First-principles data

Q: What does ωB97M-V/SMD//B3LYP-D4 with no outer waters give for [WO(OH)(H₂O)₄]²⁺(aq) (distorted octahedral, S = 1/2)?
A: The intrinsic atomic orbital partial charge on tungsten is 1.97 e, the ⟨q_IAO⟩ of the H₂O ligands is 0.25 e, the IAO atomic charge of the oxido ligand is -0.57 e, the IAO charge on the hydroxide ligand is -0.38 e, the IAO charge on the most positive H is 0.468 e and the W atomic spin density is 0.99.